First-principles data

r2SCAN predicts that Co<sub>4</sub>Fe<sub>7</sub>Ga (space group P-1, No. 2) has a G of 97 GPa and a Young's modulus of 247 GPa.